DFT results

Calculations on orthorhombic Li₂SnTeO₆ in No. 34 with r²SCAN yield a maximum longitudinal piezoelectric stress coefficient of 0.55 C/m2, a maximum longitudinal piezoelectric strain constant of 3.5 pC/N, a maximum shear piezoelectric coefficient d of 7.6 pC/N, a hydrostatic d coefficient magnitude of 0.2 pC/N, a largest longitudinal open-circuit electric field per unit uniaxial stress of 29.0 mV m/N and a largest squared thickness coupling factor of 1.0 %.

With r²SCAN+rVV10 and r²SCAN, we obtain for tetragonal MgGaAlSe₄ in No. 82 a maximum longitudinal piezoelectric stress coefficient of 0.20 C/m2, a maximum longitudinal piezoelectric strain constant of 3.3 pC/N, a maximum shear piezoelectric coefficient d of 8.8 pC/N, a hydrostatic d coefficient magnitude of 0.0 pC/N, a largest longitudinal open-circuit electric field per unit uniaxial stress of 46.5 mV m/N and a largest squared thickness coupling factor of 0.6 %.

With r²SCAN, we obtain for monoclinic ordered MgGeAs₁.₅P₀.₅ in No. 5 a maximum longitudinal piezoelectric stress coefficient of 0.10 C/m2, a maximum longitudinal piezoelectric strain constant of 1.3 pC/N, a maximum shear piezoelectric coefficient d of 2.7 pC/N, a hydrostatic d coefficient magnitude of 0.3 pC/N, a largest longitudinal open-circuit electric field per unit uniaxial stress of 12.5 mV m/N and a largest squared thickness coupling factor of 0.1 %.

With r²SCAN, we obtain for monoclinic CuAsO₂ in No. 5 a maximum longitudinal piezoelectric stress coefficient of 0.69 C/m2, a maximum longitudinal piezoelectric strain constant of 8.2 pC/N, a maximum shear piezoelectric coefficient d of 7.3 pC/N, a hydrostatic d coefficient magnitude of 13.5 pC/N, a largest longitudinal open-circuit electric field per unit uniaxial stress of 95.0 mV m/N and a largest squared thickness coupling factor of 7.8 %.

With r²SCAN, we obtain for half-Heusler HfCoBi in No. 216 a maximum longitudinal piezoelectric stress coefficient of 0.75 C/m2, a maximum longitudinal piezoelectric strain constant of 6.2 pC/N, a maximum shear piezoelectric coefficient d of 10.7 pC/N, a hydrostatic d coefficient magnitude of 0.0 pC/N, a largest longitudinal open-circuit electric field per unit uniaxial stress of 25.4 mV m/N and a largest squared thickness coupling factor of 1.1 %.

With r²SCAN, we obtain for AgSiBO4 in I-4 a maximum longitudinal piezoelectric stress coefficient of 0.12 C/m2, a maximum longitudinal piezoelectric strain constant of 1.0 pC/N, a maximum shear piezoelectric coefficient d of 4.8 pC/N, a hydrostatic d coefficient magnitude of 0.0 pC/N, a largest longitudinal open-circuit electric field per unit uniaxial stress of 17.0 mV m/N and a largest squared thickness coupling factor of 0.1 %.

Calculations on orthorhombic GeO₂ (germania) in No. 33 with r²SCAN yield a maximum longitudinal piezoelectric stress coefficient of 0.41 C/m2, a maximum longitudinal piezoelectric strain constant of 8.7 pC/N, a maximum shear piezoelectric coefficient d of 14.4 pC/N, a hydrostatic d coefficient magnitude of 5.6 pC/N, a largest longitudinal open-circuit electric field per unit uniaxial stress of 167 mV m/N and a largest squared thickness coupling factor of 6.5 %.

Calculations on SrAu2SnSe4 in I222 with r²SCAN+rVV10 and r²SCAN yield a maximum longitudinal piezoelectric stress coefficient of 0.47 C/m2, a hydrostatic d coefficient magnitude of 0.0 pC/N, a largest longitudinal open-circuit electric field per unit uniaxial stress of 248 mV m/N, a largest squared thickness coupling factor of 3.7 %, a maximum effective transverse piezoelectric coefficient e_31,f of 0.87 C/m2 and an energy harvesting figure of merit in the optimum orientation of 4.7 GPa.

Calculations on C10H10LiNO3 in C2 with r²SCAN+rVV10 and r²SCAN yield a maximum longitudinal piezoelectric stress coefficient of 0.14 C/m2, a hydrostatic d coefficient magnitude of 6.0 pC/N, a largest squared thickness coupling factor of 2.1 %, a maximum effective transverse piezoelectric coefficient e_31,f of 0.14 C/m2 and an energy harvesting figure of merit in the optimum orientation of 0.54 GPa.

With r²SCAN+rVV10 and r²SCAN, we obtain for 3R-molybdenum sulfide selenide a maximum longitudinal piezoelectric stress coefficient of 0.56 C/m2, a maximum longitudinal piezoelectric strain constant of 8.3 pC/N, a maximum shear piezoelectric coefficient d of 8.6 pC/N, a hydrostatic d coefficient magnitude of 7.6 pC/N, a largest longitudinal open-circuit electric field per unit uniaxial stress of 136 mV m/N and a largest squared thickness coupling factor of 4.9 %.

With r²SCAN, we obtain for defect chalcopyrite zinc aluminum selenide a maximum longitudinal piezoelectric stress coefficient of 0.11 C/m2, a maximum longitudinal piezoelectric strain constant of 1.4 pC/N, a maximum shear piezoelectric coefficient d of 2.7 pC/N, a hydrostatic d coefficient magnitude of 0.0 pC/N, a largest longitudinal open-circuit electric field per unit uniaxial stress of 19.0 mV m/N and a largest squared thickness coupling factor of 0.2 %.

Calculations on orthorhombic Ba₂ScAlTe₅ in No. 36 with r²SCAN+rVV10 and r²SCAN yield a maximum longitudinal piezoelectric stress coefficient of 0.14 C/m2, a hydrostatic d coefficient magnitude of 4.2 pC/N, a largest squared thickness coupling factor of 0.3 %, a maximum effective transverse piezoelectric coefficient e_31,f of 0.44 C/m2 and an energy harvesting figure of merit in the optimum orientation of 1.5 GPa.

With r²SCAN, we obtain for CuHg2BS4 in I-4 a maximum longitudinal piezoelectric stress coefficient of 0.39 C/m2, a maximum longitudinal piezoelectric strain constant of 5.2 pC/N, a maximum shear piezoelectric coefficient d of 15.8 pC/N, a hydrostatic d coefficient magnitude of 0.0 pC/N, a largest longitudinal open-circuit electric field per unit uniaxial stress of 29.6 mV m/N and a largest squared thickness coupling factor of 0.7 %.

With r²SCAN, we obtain for inverse spinel zinc orthostannate in No. 91 a maximum longitudinal piezoelectric stress coefficient of 0.00 C/m2, a maximum longitudinal piezoelectric strain constant of 0.0 pC/N, a maximum shear piezoelectric coefficient d of 0.7 pC/N, a hydrostatic d coefficient magnitude of 0.0 pC/N, a largest longitudinal open-circuit electric field per unit uniaxial stress of 0.0 mV m/N and a largest squared thickness coupling factor of 0.0 %.

With r²SCAN, we obtain for hexagonal KSr(CO₃)F (potassium strontium carbonate fluoride) in No. 187 a maximum longitudinal piezoelectric stress coefficient of 0.48 C/m2, a maximum longitudinal piezoelectric strain constant of 9.6 pC/N, a maximum shear piezoelectric coefficient d of 19.2 pC/N, a hydrostatic d coefficient magnitude of 0.0 pC/N, a largest longitudinal open-circuit electric field per unit uniaxial stress of 75.6 mV m/N and a maximum effective transverse piezoelectric coefficient e_31,f of 0.69 C/m2.

With r²SCAN, we obtain for tetragonal Zn₃BeO₄ in No. 121 a maximum longitudinal piezoelectric stress coefficient of 0.85 C/m2, a maximum longitudinal piezoelectric strain constant of 4.8 pC/N, a maximum shear piezoelectric coefficient d of 8.5 pC/N, a hydrostatic d coefficient magnitude of 0.0 pC/N, a largest longitudinal open-circuit electric field per unit uniaxial stress of 57.2 mV m/N and a largest squared thickness coupling factor of 3.2 %.

Calculations on Na2SbF5 in P212121 with r²SCAN yield a maximum longitudinal piezoelectric stress coefficient of 0.08 C/m2, a maximum longitudinal piezoelectric strain constant of 2.8 pC/N, a maximum shear piezoelectric coefficient d of 6.9 pC/N, a hydrostatic d coefficient magnitude of 0.0 pC/N, a largest longitudinal open-circuit electric field per unit uniaxial stress of 51.5 mV m/N and a largest squared thickness coupling factor of 0.3 %.

Calculations on orthorhombic La₃InS₆ in No. 18 with r²SCAN yield a maximum longitudinal piezoelectric stress coefficient of 0.22 C/m2, a maximum longitudinal piezoelectric strain constant of 3.6 pC/N, a maximum shear piezoelectric coefficient d of 11.5 pC/N, a hydrostatic d coefficient magnitude of 0.0 pC/N, a largest longitudinal open-circuit electric field per unit uniaxial stress of 21.5 mV m/N and a largest squared thickness coupling factor of 0.3 %.

Calculations on triclinic MnV(P₂O₇)₂ in No. 1 with r²SCAN+U and HSE06 yield a maximum longitudinal piezoelectric stress coefficient of 0.34 C/m2, a maximum longitudinal piezoelectric strain constant of 3.7 pC/N, a maximum shear piezoelectric coefficient d of 8.0 pC/N, a hydrostatic d coefficient magnitude of 3.1 pC/N, a largest longitudinal open-circuit electric field per unit uniaxial stress of 49.7 mV m/N and a largest squared thickness coupling factor of 1.6 %.

Calculations on BaYGe4N7 in P63mc with r²SCAN yield a maximum longitudinal piezoelectric stress coefficient of 0.35 C/m2, a maximum longitudinal piezoelectric strain constant of 1.7 pC/N, a maximum shear piezoelectric coefficient d of 2.2 pC/N, a hydrostatic d coefficient magnitude of 0.2 pC/N, a largest longitudinal open-circuit electric field per unit uniaxial stress of 13.2 mV m/N and a largest squared thickness coupling factor of 0.3 %.

Calculations on cubic Nb₃Sb₂Te₅ in No. 217 with r²SCAN yield a maximum longitudinal piezoelectric stress coefficient of 0.06 C/m2, a maximum longitudinal piezoelectric strain constant of 0.4 pC/N, a maximum shear piezoelectric coefficient d of 0.7 pC/N, a hydrostatic d coefficient magnitude of 0.0 pC/N, a largest longitudinal open-circuit electric field per unit uniaxial stress of 1.8 mV m/N and a largest squared thickness coupling factor of 0.0 %.

Calculations on γ-CuBr in F-43m with r²SCAN yield a maximum longitudinal piezoelectric stress coefficient of 0.32 C/m2, a maximum longitudinal piezoelectric strain constant of 9.4 pC/N, a maximum shear piezoelectric coefficient d of 16.4 pC/N, a hydrostatic d coefficient magnitude of 0.0 pC/N, a largest longitudinal open-circuit electric field per unit uniaxial stress of 137 mV m/N and a largest squared thickness coupling factor of 2.1 %.

With r²SCAN, we obtain for rhombohedral lanthanum tungsten nitride a maximum longitudinal piezoelectric stress coefficient of 7.50 C/m2, a maximum longitudinal piezoelectric strain constant of 169 pC/N, a maximum shear piezoelectric coefficient d of 343 pC/N, a hydrostatic d coefficient magnitude of 17.3 pC/N, a largest longitudinal open-circuit electric field per unit uniaxial stress of 85.1 mV m/N and a largest squared thickness coupling factor of 32.6 %.

Calculations on triclinic La₃Y₅O₁₂ in No. 1 with r²SCAN yield a maximum longitudinal piezoelectric stress coefficient of 0.20 C/m2, a maximum longitudinal piezoelectric strain constant of 1.2 pC/N, a maximum shear piezoelectric coefficient d of 1.8 pC/N, a hydrostatic d coefficient magnitude of 0.6 pC/N, a largest longitudinal open-circuit electric field per unit uniaxial stress of 9.1 mV m/N and a largest squared thickness coupling factor of 0.1 %.

Calculations on Co2FeGeO6 in R3 with r²SCAN+U and HSE06 yield a maximum longitudinal piezoelectric stress coefficient of 0.81 C/m2, a maximum longitudinal piezoelectric strain constant of 4.6 pC/N, a maximum shear piezoelectric coefficient d of 9.4 pC/N, a hydrostatic d coefficient magnitude of 0.7 pC/N, a largest longitudinal open-circuit electric field per unit uniaxial stress of 38.7 mV m/N and a largest squared thickness coupling factor of 1.6 %.

With r²SCAN, we obtain for tetragonal Na₅Ho₄Si₄O₁₆F in No. 82 a maximum longitudinal piezoelectric stress coefficient of 0.16 C/m2, a maximum longitudinal piezoelectric strain constant of 1.7 pC/N, a maximum shear piezoelectric coefficient d of 7.1 pC/N, a hydrostatic d coefficient magnitude of 0.0 pC/N, a largest longitudinal open-circuit electric field per unit uniaxial stress of 16.8 mV m/N and a largest squared thickness coupling factor of 0.1 %.

Calculations on NaPO3NH3 in P63 with r²SCAN yield a maximum longitudinal piezoelectric stress coefficient of 0.49 C/m2, a maximum longitudinal piezoelectric strain constant of 8.8 pC/N, a maximum shear piezoelectric coefficient d of 10.3 pC/N, a hydrostatic d coefficient magnitude of 9.4 pC/N, a largest longitudinal open-circuit electric field per unit uniaxial stress of 204 mV m/N and a largest squared thickness coupling factor of 9.2 %.

With r²SCAN, we obtain for tetragonal MgAl₂SiN₄ in No. 121 a maximum longitudinal piezoelectric stress coefficient of 0.71 C/m2, a maximum longitudinal piezoelectric strain constant of 2.0 pC/N, a maximum shear piezoelectric coefficient d of 5.2 pC/N, a hydrostatic d coefficient magnitude of 0.0 pC/N, a largest longitudinal open-circuit electric field per unit uniaxial stress of 27.5 mV m/N and a largest squared thickness coupling factor of 1.6 %.

Calculations on SrAu2F8 in I422 with r²SCAN yield a maximum longitudinal piezoelectric stress coefficient of 0.00 C/m2, a maximum longitudinal piezoelectric strain constant of 0.0 pC/N, a maximum shear piezoelectric coefficient d of 0.9 pC/N, a hydrostatic d coefficient magnitude of 0.0 pC/N, a largest longitudinal open-circuit electric field per unit uniaxial stress of 0.0 mV m/N and a largest squared thickness coupling factor of 0.0 %.

With r²SCAN, we obtain for orthorhombic SrLaAl₃O₇ in No. 35 a maximum longitudinal piezoelectric stress coefficient of 0.35 C/m2, a maximum longitudinal piezoelectric strain constant of 3.8 pC/N, a maximum shear piezoelectric coefficient d of 9.9 pC/N, a hydrostatic d coefficient magnitude of 0.9 pC/N, a largest longitudinal open-circuit electric field per unit uniaxial stress of 38.0 mV m/N and a largest squared thickness coupling factor of 0.8 %.

Calculations on tetragonal Cu₂BeSiSe₄ in No. 121 with r²SCAN yield a maximum longitudinal piezoelectric stress coefficient of 0.14 C/m2, a maximum longitudinal piezoelectric strain constant of 1.4 pC/N, a maximum shear piezoelectric coefficient d of 3.3 pC/N, a hydrostatic d coefficient magnitude of 0.0 pC/N, a largest longitudinal open-circuit electric field per unit uniaxial stress of 16.5 mV m/N and a largest squared thickness coupling factor of 0.2 %.

Calculations on tetragonal MgGa₂SiAs₄ in No. 121 with r²SCAN yield a maximum longitudinal piezoelectric stress coefficient of 0.07 C/m2, a maximum longitudinal piezoelectric strain constant of 0.7 pC/N, a maximum shear piezoelectric coefficient d of 1.2 pC/N, a hydrostatic d coefficient magnitude of 0.0 pC/N, a largest longitudinal open-circuit electric field per unit uniaxial stress of 6.0 mV m/N and a largest squared thickness coupling factor of 0.0 %.